DFT results

DFT-r2SCAN run on TmMn4Al8 [I4/mmm] (remark: With all its spins parallel, the crystal lies 28 meV per spin above this order in r2SCAN, which is far less than in the model. So its spins don't follow the model, and none of these values can be relied on) finished: magnetic ordering temperature in the mean-field approximation with 4f moments omitted = 1080 K, θCW without 4f moments = -877 K, magnon bandwidth W = 343 meV, maximum magnon velocity = 120 km s⁻¹
DFT-r2SCAN run on Co4ZnSi3 [R3] finished: normalized volume derivative of the magnetic moment, (V/M)(dM/dV) = 1.18, bulk modulus (K) = 211 GPa